First-principles data

With DFT-PBE, we obtain for the potassium sodium chloride KNaCl2 (P-3m1) (remark: without LO-TO splitting) a highest-frequency Γ mode without LO–TO splitting of 197 cm-1. Calculations on the gallium aluminum nitride GaAl3N4 (Cm) (-1.5% biaxial strain in the (001) plane) with DFT (LDA) yield a CBM effective mass of 0.31 m_0.